DFT results

* B2 RuAl [Pm-3m]: r2SCAN density of states within about 0.4 eV of the Fermi level 0.703 states/eV per atom
* NaTl-type LiCd [Fd-3m], substitutional Hg impurity at the Cd site, 6.25% Hg substitution: PBE density of states within about 0.4 eV of the Fermi level 0.334 states/eV per atom
* HfZrTi2Ge2Si6 [C2]: PBE density of states within about 0.4 eV of the Fermi level 0.350 states/eV per atom
* RuO2 [Pa-3], neutral N interstitial, 24-atom cell: r2SCAN density of states within about 0.4 eV of the Fermi level 0.459 states/eV per atom